Simulation summary

With r²SCAN, we obtain for CaLaCu2Ga2 (P-3m1) an electrons per atom (filled shells, Ga 4s) of 1.4, a band centre from the Fermi level (filled shells, Ga 4s) of -6.19 eV, an electrons per atom (filled shells, Ga 4p) of 2.7 and a band centre from the Fermi level (filled shells, Ga 4p) of -1.77 eV.
With r2SCAN+rVV10, we obtain for triclinic C12H16AuNS (P-1) an electrons per atom (filled shells, N 2p) of 3.0, a band centre from the valence band top (filled shells, N 2p) of -5.72 eV, an electrons per atom (filled shells, H 1s) of 0.7, a band centre from the valence band top (filled shells, H 1s) of -5.74 eV, an electrons per atom (filled shells, Au 5d) of 9.5 and a band centre from the valence band top (filled shells, Au 5d) of -3.23 eV.